Computed values

Within r2SCAN, a regular Hf-O bond near the interface of crystalline monoclinic HfO2(001) on amorphous SiO2 (0.3 Å into the monoclinic HfO2 from interface 1, total charge 0, reaction: Hf-O + H2S → Hf-SH + H-O) (remark: one path at one site in one model; not checked against measurements) is found to have a ΔEIS vs. neutral site + H2S(g) of 0.26 eV, an energy of the transition state with respect to the neutral site plus free H2S of 0.95 eV and a final-state energy, EFS, with the bare neutral site and H2S in the gas phase as the energy zero of 0.48 eV.